DFT results

DD-PBE0 on HSE06 geometries gives a B–B defect pair (B(Al)–B(Al)) in wurtzite AlN (charge +1, spin 1/2, about C1 symmetry, nucleus: Al with 4 N at 1.88 to 1.93 Å, 4.29 Å from the atom with the most spin) (remark: the isotropic part lacks core polarization) an a_iso(²⁷Al) of 16.1 MHz and an axial part b of the aluminum-27 hyperfine interaction (A∥ = A_iso + 2b) of 2.78 MHz.

DD-PBE0 on HSE06 geometries predicts that a C–La defect pair (C(Al)–La(Al)) in alpha-Al₂O₃ (R-3c) (charge 0, spin 1/2, about C1 symmetry, nucleus: Al with 6 O at 1.83 to 1.98 Å, 2.67 Å from the atom with the most spin) (remark: the isotropic part lacks core polarization) has an a_iso(²⁷Al) of 26.1 MHz and an axial part b of the aluminum-27 hyperfine interaction (A∥ = A_iso + 2b) of 2.18 MHz.